Simulation summary

orthorhombic ordered Zn$_{0.1}$Cd$_{0.1}$Hg$_{0.8}$S$_{0.4}$Se$_{0.6}$ (C222) by r²SCAN => E$_{mix}$ (ref. CdHg$_4$S$_2$Se$_3$ and ZnHg$_4$S$_2$Se$_3$, both I$\bar{4}$m2) -3.310 meV/atom